Simulation summary

1. gas-phase oxidative addition Pt(CH3)2(cod) + H2 → PtH2(CH3)2(cod), cod: 1,5-cyclooctadiene: r2SCAN-D4//ωB97X-D3(BJ) (remark: the same calculation in ωB97M-V missed its lab check on transition metals' reaction enthalpies; the path may end in a higher isomer of the product) enthalpy of reaction at 298 K 56.3 kJ/mol
2. the gas-phase reaction Cu(Me-amd) + H2O → Cu(OH) + HMe-amd, Me-amd: N,N'-dimethylacetamidinato: r2SCAN-D4//PBE0-D3(BJ) (remark: not checked against measurements) reaction enthalpy at 298 K 36.4 kJ/mol
3. the gas-phase protolysis Ir(acac)3 + HCl → Ir(acac)2Cl + Hacac, Hacac: acetylacetone (enol), acac: acetylacetonate: ωB97M-V//ωB97X-D3(BJ) (remark: this method missed its lab check on transition metals' reaction enthalpies) enthalpy of reaction at 298 K 102.1 kJ/mol, ΔG_rxn (100 °C, 1 bar) 78.3 kJ/mol, ΔG_rxn (200 °C, 1 bar) 71.4 kJ/mol, ΔG_rxn (300 °C, 1 bar) 64.5 kJ/mol, ΔG_rxn (400 °C, 1 bar) 57.6 kJ/mol
4. metathesis reaction Ta(CH3)3Cl2 + Si2H6 → TaH(CH3)2Cl2 + CH3SiH2SiH3 in the gas phase: PBE0-D3(BJ)//ωB97X-D3(BJ) (remark: not checked against measurements) enthalpy of reaction at 298 K -3.6 kJ/mol
5. gas-phase abstraction Ir(MeCp)(cod) + H → Ir(cyclo[C(CH2)CHCHCHCH])(cod) + H2, cod: 1,5-cyclooctadiene: r2SCAN-D4//ωB97X-D3(BJ) (remark: the same calculation in ωB97M-V missed its lab check on transition metals' reaction enthalpies) enthalpy of reaction at 298 K -69.6 kJ/mol
6. TiF4 + CH3 → TiF3 + CH3F (abstraction, gas phase): CCSD(T)//ωB97X-D3(BJ) (remark: the same calculation in ωB97M-V missed its lab check on transition metals' reaction enthalpies) enthalpy of reaction at 298 K 89.1 kJ/mol
7. the gas-phase reaction Co(iPr-dad)2 → Co(CH3CH(CH3)NCHCHNH)(iPr-dad) + CH3CHCH2, iPr-dad: 1,4-diisopropyl-1,4-diazabutadiene: optB88-vdW//PBE0-D3(BJ) (remark: not checked against measurements) reaction enthalpy at 298 K 84.4 kJ/mol
8. gas-phase reaction AlMe3 + H2O → AlMe2(OH) + CH4: CCSD(T)//PBE0-D3(BJ) (remark: not checked against measurements) reaction enthalpy at 298 K -146.8 kJ/mol
9. the gas-phase protolysis TaCl5 + HI → TaCl4I + HCl: PBE0-D3(BJ)//ωB97X-D3(BJ) (remark: the same calculation in ωB97M-V missed its lab check on transition metals' reaction enthalpies) enthalpy of reaction at 298 K 10.3 kJ/mol
10. gas-phase reaction BH2(NEt2) → BH3 + EtN=CHMe: r2SCAN-D4//PBE0-D3(BJ) (remark: not checked against measurements) reaction enthalpy at 298 K 238.3 kJ/mol
11. the gas-phase reaction GaMe3 + HF → GaMe2F + CH4: ωB97M(2)//PBE0-D3(BJ) reaction enthalpy at 298 K -125.5 kJ/mol
12. protonolysis reaction AlF3 + CH3CH(CH3)OH → Al(CH3CH(CH3)O)F2 + HF in the gas phase: PW6B95-D3(BJ)//ωB97X-D3(BJ) enthalpy of reaction at 298 K 36.8 kJ/mol
13. gas-phase reaction PtMe2(cod) + H2O → PtMe(OH)(cod) + CH4, cod: 1,5-cyclooctadiene: CCSD(T)//PBE0-D3(BJ) (remark: not checked against measurements) reaction enthalpy at 298 K -24.5 kJ/mol
14. gas-phase reaction Si2Cl6 → SiCl2SiCl3 + Cl: optB88-vdW//PBE0-D3(BJ) (remark: not checked against measurements) reaction enthalpy at 298 K 425.2 kJ/mol
15. protolytic elimination of CH4 from SiH3CH3 + HCl to form SiH3Cl in the gas phase: PBE0-D3(BJ)//ωB97X-D3(BJ) enthalpy of reaction at 298 K -90.0 kJ/mol
16. gas-phase reaction B(OEt)3 + HF → BF(OEt)2 + EtOH: CCSD(T)//PBE0-D3(BJ) (remark: not checked against measurements) reaction enthalpy at 298 K -7.9 kJ/mol